{"compound": "fluorinated (-111)-oriented slab of monoclinic ZrO2 with 18.0 × 10¹⁴ fluorine atoms per cm²", "system": "reaction Zr(hfac)2* + 2 F* → Zr vacancy + ZrF2(hfac)2(g) at a top Zr atom (originally bonded to 6 F; already out on the surface, 6.4 Å from its lattice site), for a reconstructed variant of the surface, lateral cell area 1.33 nm²", "method": "ωB97M-V//r2SCAN+rVV10", "remark": "not checked against measurements; crowded by its periodic images; the last uptake includes an O atom's return to its site; the surface has many rebuilt forms, and lower ones may exist; the surface is metastable, as it has a lower form", "desorption energy of the etching product [eV]": 3.49}
{"compound": "α-AlF3(01-12) at its sixfold site", "system": "reaction Al(Me2amd)3* → Al vacancy + Al(Me2amd)3(g) (Me2amd = N,N'-dimethylacetamidinate) at a top Al atom (originally bonded to 6 F), 1.92 nm² cell", "method": "ωB97M-V//r2SCAN+rVV10", "remark": "not checked against measurements; a state may be metastable", "desorption energy of the etching product [eV]": 4.65}
{"compound": "(100) face of β-ZrF4", "system": "reaction Zr(OiPr)4* → Zr vacancy + Zr(OiPr)4(g) at a top Zr atom (originally bonded to 6 F), surface area of 1.54 nm² per cell", "method": "rev-vdW-DF2//r2SCAN+rVV10", "remark": "not checked against measurements; a state may be metastable", "desorption energy of the etching product [eV]": 3.49}